At the SCAN level, LaPtSn (F-43m) (same cell size and shape as ThPtSn) shows a density of states within about 0.2 eV of the Fermi energy of 1.863 states/eV per atom and an average Fermi velocity of 1.729 10⁵ m/s.
According to PBE, B2 RuAl (Pm-3m) (+2% biaxial strain in the (111) plane) has a density of states within about 0.2 eV of the Fermi energy of 0.847 states/eV per atom, an average Fermi velocity of 5.242 10⁵ m/s, a strain energy of 13.47 meV atom⁻¹ and a mean in-plane stress (negative in compression) of 7.768 GPa.